First-principles data

formula & space group & system & functional & remark & result \\
\hline
complex formation equilibrium C$_3$H$_4$N$_2$ + [Ni(H$_2$O)$_6$]²⁺ ⇌ [Ni(C$_3$H$_4$N$_2$)(H$_2$O)$_5$]²⁺ + H$_2$O in aqueous medium & - & ligand, in any protonation state: imidazole & PBE0-D3(BJ)/SMD//B3LYP-D4 with no outer waters & the same calculation in ωB97M-V/SMD missed its lab check; the method's mean absolute error on like measurements is 8.8 log units & log K for binding at 25 °C 6.1 \\
(0001)-oriented wurtzite AlN between short-circuited carbon-terminated TaC(111) electrodes & - & 8 cation planes thick, rock-salt TaC strained to fit the film, abrupt single-domain model, planes counted from the interface that the polarization points away from & r2SCAN+rVV10 & not checked against measurements & layer-resolved density of states at E$_F$ for cation layer 1 0.013 per eV per cation; layer-resolved density of states at E$_F$ for cation layer 2 0.00051 per eV per cation; layer-resolved density of states at E$_F$ for cation layer 3 3.6e-05 per eV per cation; layer-resolved density of states at E$_F$ for cation layer 4 6e-06 per eV per cation; layer-resolved density of states at E$_F$ for cation layer 5 5.9e-06 per eV per cation; layer-resolved density of states at E$_F$ for cation layer 6 4.4e-05 per eV per cation \\
gaseous Si5H12 & - & name: neopentasilane & B2GP-PLYP-D3(BJ)//ωB97X-D3(BJ) & not checked against measurements & adiabatic electron affinity 0.09 eV; VDE (anion) 1.35 eV \\
fluorinated wurtzite ZnO(10$\bar{1}$0) with 11.9 F/nm² & - & ligand transfer F* + TiCl4 → Cl* + TiFCl3, which hands Cl to a top Zn atom (originally bonded to 4 F and 1 O), 1.34 nm² cell & rev-vdW-DF2//r2SCAN+rVV10 & not checked against measurements; the surface is metastable, as it has a lower form & reaction energy at infinite separation of both reactants and products -0.75 eV; final-state energy before desorption, relative to the separated reactants -0.31 eV \\
m-hafnium oxide & - & substitutional Sr impurity at the Hf site (Sr$_{\mathrm{Hf}}$), net spin 2 μB at charge +2 and 1 μB at charge +1, in a metastable form at charge +1 & DD-r2SCAN & such values missed their lab check & E$_{em}$^vert (e⁻ capture, initial q = +2) 4.17 eV \\
TiN & Fm-3m & Al migration by the vacancy mechanism, on N's site, paired with a vacancy of N & optB86b-vdW on r2SCAN geometries & not checked against measurements & solute–vacancy binding energy (positive = attractive) 0.13 eV \\
reaction Ir(EtCp)(cod)* + H* → Ir(cod)* + EtCpH* on Ir(111) & - & EtCpH: 1-ethylcyclopentadiene, cod: 1,5-cyclooctadiene & RPBE//rev-vdW-DF2 & this method puts whole depositions too far uphill & energy change of the surface reaction, each species adsorbed on its own -1.40 eV \\
*MoOI$_2$ → *MoI$_2$ + *O over Mo(321) & - & - & harmonic transition-state theory on rev-vdW-DF2 & this method missed its lab check on barriers; a bond is so stretched that an adsorbate may be little more than its pieces; the barrier may be far too high, as the path may not begin at the reactant's lowest pose & log10 of the forward rate coefficient in s⁻¹ at 200 °C 6.6; log10 of the forward rate coefficient in s⁻¹ at 300 °C 7.7; log10 of the forward rate coefficient in s⁻¹ at 400 °C 8.5 \\
gaseous TaF(NH2) & - & name: amidofluorotantalum & binary-encounter-Bethe (BEB) theory on Hartree-Fock orbitals with an ωB97M-V threshold & not checked against measurements; Hartree-Fock's electronic state may differ from DFT's; a ground state's spin is unsure & total electron-impact ionization cross section at the peak 8.53 Å²; electron ionization (EI) cross-section peak energy 75 eV \\
the gas-phase dissociative electron attachment e⁻ + AuCl(PF3) → Au(PF3)⁻ + Cl & - & - & B2GP-PLYP-D3(BJ)//ωB97X-D3(BJ) & not checked against measurements & minimum energy thermochemically required for the reaction at 0 K 2.36 eV \\
one Ag atom on free-standing monolayer 1H-WSe2 with a vacancy of one W and three of its Se neighbours (cut from the upper face) & - & - & rev-vdW-DF2 on r2SCAN+rVV10 geometries & the same calculation in r2SCAN+rVV10 missed its lab check & adsorption energy at the most stable site, relative to the isolated atom (positive = bound) 2.37 eV; transition-state energy relative to the isolated atom, for passage through the sheet -2.12 eV; relative energy of the deepest site (zero: adatom on pristine sheet) -1.78 eV; energy relative to an adatom on the pristine sheet at the transition state for passing through -1.53 eV \\
SiClI3 adsorbed on Si-terminated C54-TiSi2(111) & - & - & rev-vdW-DF2 & - & d(I_ads–Ti_surf), shortest 3.08 angstrom; Cl–Si bond length in the adsorbate 2.06 angstrom; max. Si-I bond length (adsorbate) 2.55 angstrom \\
threefold-coordinated Ga with a dangling bond, bonded to two As and one O, near the interface of Al$_2$O$_3$ on the Ga-terminated GaAs(001) surface & - & 0.8 Å into the GaAs from interface 1, the upper cation-terminated (001) face of GaAs against Al2O3, total charge 0, reaction: Ga• + HF → Ga-F + H & LC-ωPBE + transition-state theory with a kT/h prefactor & one path at one site in one model; the released atom ends up bonded, not free; an end point may not be fully relaxed; not checked against measurements & log10 of the backward rate constant in s⁻¹, including ZPE correction, at 125 °C -2.7; log10 of the backward rate constant in s⁻¹, including ZPE correction, at 400 °C 3.9 \\
Pt(111)/Pca2_1-Hf$_{0.5}$Zr$_{0.5}$O$_2$(111)/Pt(111) junction in short circuit & - & 6 cation planes thick, ordered alloy, fcc Pt strained to fit the film, abrupt single-domain model, polarization counted from cubic fluorite & r2SCAN+rVV10 & not checked against measurements & lower principal epitaxial strain of the electrode on the film (tensile positive) -3.1 %; maximum principal strain of the electrode matched to the film (tensile positive) -0.5 % \\
clean (111) surface of aluminum & - & Mo atom (in MoO2; bonded to 2 O, and to 9 Al of the surface) of the adsorbed product of the step MoO2Cl* → MoO2* + Cl* (earlier: MoO2Cl2 dissociates at its bond to Cl), coverage 0.91 per nm² & PBEsol ΔSCF on r2SCAN+rVV10 geometries & not checked against measurements; the product may have lower forms; less sure for a transition metal in a compound & Mo 3d5/2 core-electron binding energy shift (ΔCEBE) from Mo attached to 2 O and 2 Cl in an isolated MoO$_2$Cl$_2$ molecule after adding the work function of the surface without adsorbate -7.71 eV \\
splitting of Nb(CO)$_3$* into Nb(CO)$_2$* and CO* on the NbSi$_2$(10$\bar{1}$2) surface with silicon as the outermost layer & - & - & harmonic transition-state theory on RPBE//rev-vdW-DF2 & - & log10 of the forward rate coefficient in s⁻¹ at 200 °C 8.9; log10 of the forward rate coefficient in s⁻¹ at 300 °C 9.5; log10 of the forward rate coefficient in s⁻¹ at 400 °C 9.9; log10 of the reverse reaction rate per site in s⁻¹ at unit coverages and 300 °C 9.1 \\